Calculated properties

formula & case & functional & remark & result \\
\hline
CHCHCCHCH adsorbed on Mo(110) & - & RPBE//rev-vdW-DF2 & the same calculation in rev-vdW-DF2 missed its lab check & formation energy relative to CH4(g) and H2(g) 5.07 eV \\
cyclo-CCHCH(O)CHCH adsorption structure on Ru(10-11) & - & optB88-vdW//rev-vdW-DF2 & the same calculation in rev-vdW-DF2 missed its lab check & formation energy referenced to gas-phase H2O, CH4 and H2 4.54 eV \\
O at an interstitial site in a-InGaZnO4 & at a site where it rests at charge 0 as a peroxide ion, with O bonded to In at 2.15 Å, Ga at 2.20 Å, In at 2.30 Å, and O bonded to Ga at 1.95 Å, Zn at 2.13 Å, Fermi level at the conduction band minimum, against ½O2 & DD-PBE0 & a learned potential made the glass; not checked against measurements, and a related check on crystals missed; a single hole may be bound too weakly; one site in one model; includes a lasting rearrangement of the glass & formation energy of the defect in the -1 charge state 0.59 eV \\
CH3C(O)O* on Rh(111) & - & optB88-vdW//rev-vdW-DF2 & the same calculation in rev-vdW-DF2 missed its lab check & formation energy referenced to gas-phase CH4, H2O and H2 1.26 eV \\